crystal  symmetry  theory  result
BeLi2I4  I-42m, #121  r²SCAN+rVV10  stiffness matrix element C11 18.9 GPa; stiffness matrix element C12 7.6 GPa; stiffness matrix element C13 13.7 GPa; stiffness matrix element C33 22.5 GPa; stiffness matrix element C44 9.5 GPa; stiffness matrix element C66 5.6 GPa
C14H28CoN2O12  P-1  r²SCAN+U+rVV10  stiffness matrix element C44 3.6 GPa; stiffness matrix element C55 12.1 GPa; stiffness matrix element C66 3.5 GPa; stiffness matrix element C14 -1.0 GPa; stiffness matrix element C15 2.0 GPa; stiffness matrix element C16 2.5 GPa
Pd2Ca3Sr2  C2/m, #12  r2SCAN  stiffness matrix element C44 19.5 GPa; stiffness matrix element C55 10.7 GPa; stiffness matrix element C66 19.5 GPa; stiffness matrix element C15 -0.5 GPa; stiffness matrix element C25 -0.5 GPa; stiffness matrix element C35 7.1 GPa
Cu3Ba2O5  Cmmm, #65  r2SCAN  stiffness matrix element C44 23.3 GPa; stiffness matrix element C55 43.0 GPa; stiffness matrix element C66 84.5 GPa